{"formula": "bare CoSi2(111), ending in a Si-Co-Si trilayer", "case": "surface Co atom (bonded to 7 Si, and to I of the adsorbate; 0.5 Å below the adsorbate-free surface's top heavy atom; one of 2 alike) beside reacted SiH2I2 (split into SiH2 (on Co and Si) and 2 × I (on Co and Si)), coverage 0.91 per nm²", "xc": "r2SCAN+rVV10", "remark": "other products may be lower", "shortest bond length Co-Si [Å]": 2.24, "longest bond length Co-Si [Å]": 2.37, "bond length Co-I (to the adsorbate) [Å]": 2.62}